First-principles data

1. Al₂ZnO₄ spinel [Fd-3m], Ag atom occupying a Zn lattice site (Ag(Zn)), 1 in every 8 substituted: r²SCAN total magnetic moment per cell 1 μ_B, maximum spin magnetic moment on a single atom 0.390 μ_B
2. Mo₃TaS₄Se₄, Te atom occupying a S lattice site (Te(S)) (site 2 of 4) in a sheet, 1 in every 12 substituted: HSE06 D(E) averaged from about 0.4 eV below to about 0.4 eV above EF 0.196 states/eV per atom
3. Zn₄HgTe₅ (100) [Imm2], 8.7 Å thick film: HSE03 theoretical minimum direct energy gap 2.117 eV
4. Ta₂CS₂, Nb atom occupying a Ta lattice site (Nb(Ta)) in a sheet, 1 in every 14 substituted: N12 (remark: doubtful: it includes the strain energy of another functional's geometry) substitution energy E_sub 0.1 eV
5. Mo₂SSe₃ [Pmn2₁]: r2SCAN+rVV10 theoretical density 6.373 g/cc, avg. NN distance rNN 2.465 Å, unit-cell parameter a 3.271 Å, b lattice parameter 5.663 Å, lattice parameter c 12.96 Å, mean nearest-neighbour (NN) distance of selenium for a coordination number of 3 2.526 Å
6. Cs2Tl3Cl5 [C2/m], (100) surface, 6.7 Å film: LDA (remark: doubtful: it includes the strain energy of another functional's geometry) surface energy σ 0.2 J/m^2
7. SnF₃ (001) [Fm-3m], 4.3 Å thick film: HSEsol theoretical minimum direct energy gap 4.694 eV
8. In2Al5P3As4 [P1], neutral In vacancy (next to 1 As and 3 P), 42-atom cell: MVS (remark: doubtful) theoretical widest gap in the density of states around EF 1.271 eV
9. Zn₁₁NiHf [P-1], neutral interstitial O atom (Oᵢ), 26-atom simulation cell, with respect to the elemental phases: r2SCAN+rVV10 E_f -1.6 eV
10. NiNbAs (001) [Pnma], 7.2 Å thick film: HSE06 WF 3.9 eV
11. AlGa₂As₃ [P31m]: PET-MAD-S 1.6 (machine-learned potential) formation energy per atom -0.5 eV atom⁻¹
12. zinc-blende BeSe [F-43m]: PBEsol0 theoretical widest gap in the density of states around EF 4.214 eV, theoretical gap between the highest occupied and lowest unoccupied levels 4.214 eV; vs measured: band gap 4.2 eV